HoTlSe2 (R-3m): calculated and measured properties

### Lattice constant a
| source | value | notes |
|---|---|---|
| DFT-PBEsol | 4.12 Å | calculated |
| measured | 4.17 Å | α-NaFeO2 type |

### Lattice constant c
| source | value | notes |
|---|---|---|
| DFT-PBEsol | 22.45 Å | calculated |
| measured | 23.16 Å | α-NaFeO2 type |